{"compound": "a-SiO2 with F coverage of 4.1 nm⁻²", "system": "Mo atom (in C8H24MoN4; bonded to 4 N, and to 2 O of the surface) of reacted Mo(NMe2)4 (inserted into a surface Si-O bond), areal coverage of 0.69 per square nanometer", "method": "r2SCAN ΔSCF on r2SCAN+rVV10 geometries", "remark": "not checked against measurements; one small patch, and a learned potential made the glass; the surface is metastable, as it has a lower form; other products may be lower; less sure for a transition metal in a compound", "core-level Mo 3d5/2 binding-energy shift (relative to Mo bonded to 4 N in gaseous Mo(NMe2)4) [eV]": 0.63, "initial-state part of the Mo 3d5/2 shift (relative to Mo bonded to 4 N in gaseous Mo(NMe2)4) [eV]": 1.37, "final-state (screening) part of the Mo 3d5/2 shift (relative to Mo bonded to 4 N in gaseous Mo(NMe2)4) [eV]": -0.74}
{"compound": "hydroxylated β-Ga2O3(010), with 5.8 terminal OH and 5.8 bridging OH per nm²", "system": "Mo atom (bonded to 6 F, and to O of the surface) of intact adsorbed MoF6, coverage 0.73 per nm²", "method": "PBEsol ΔSCF on r2SCAN+rVV10 geometries", "remark": "not checked against measurements; at best metastable, as a reacted form is lower; a bond of the surface opens; less sure, as electrons probably drifted into a level that the hole pulls down; less sure for a transition metal in a compound", "core-level Mo 3d5/2 binding-energy shift (relative to Mo bonded to 6 F in gaseous MoF6) [eV]": -3.99}
{"compound": "pristine (10-10)-oriented slab of wurtzite-phase ZnO", "system": "Mo atom (bonded to 2 O and 2 Cl, and to O of the surface) of intact adsorbed MoO2Cl2, areal coverage of 0.75 per square nanometer", "method": "r2SCAN ΔSCF on r2SCAN+rVV10 geometries", "remark": "not checked against measurements; partly dissociated, with a bond stretched by over 18%; at best metastable, as a reacted form is lower; less sure, as electrons probably drifted into a level that the hole pulls down; less sure for a transition metal in a compound", "core-level Mo 3d5/2 binding-energy shift (relative to Mo bonded to 2 O and 2 Cl in gaseous MoO2Cl2) [eV]": -2.02, "final-state (screening) part of the Mo 3d5/2 shift (relative to Mo bonded to 2 O and 2 Cl in gaseous MoO2Cl2) [eV]": -1.96}
{"compound": "clean m-HfO2(-111)", "system": "Mo atom (bonded to O and 4 Cl, and to O of the surface) of intact adsorbed MoOCl4, areal coverage of 0.76 per square nanometer", "method": "PBEsol ΔSCF on r2SCAN+rVV10 geometries", "remark": "not checked against measurements; less sure, as electrons probably drifted into a level that the hole pulls down; less sure for a transition metal in a compound", "core-level Mo 3d5/2 binding-energy shift (relative to Mo bonded to O and 4 Cl in gaseous MoOCl4) [eV]": -2.19}